First-principles data

Calculations on Fe incorporated on the Co sublattice (Fe$_{\mathrm{Co}}$) in CoSn$_{2}$ in I4/mcm, tetragonal (1/8 substitution) with r2SCAN yield a unit-cell edge length a of 6.307 angstrom, a c-axis lattice parameter of 5.437 angstrom, an average distance from the impurity site to the 10 nearest atoms of 2.710 angstrom and a per-atom volume change ΔV/V$_{0}$ of 0.042 %. With r2SCAN, we obtain for Ge$_{7}$SSe$_{3}$Te$_{3}$ in Cm, monoclinic a unit-cell edge length a of 7.694 angstrom, a unit-cell parameter b of 4.027 angstrom and a c-axis lattice parameter of 23.20 angstrom. Calculations on GeSe$_{2}$ in Fdd2, orthorhombic with r2SCAN yield a unit-cell edge length a of 12.43 angstrom, a unit-cell parameter b of 23.88 angstrom and a c-axis lattice parameter of 7.402 angstrom. With r2SCAN, we obtain for Ca$_{2}$Ge$_{4}$NiPt$_{3}$ in C222, orthorhombic a unit-cell edge length a of 5.983 angstrom, a unit-cell parameter b of 5.992 angstrom and a c-axis lattice parameter of 10.18 angstrom.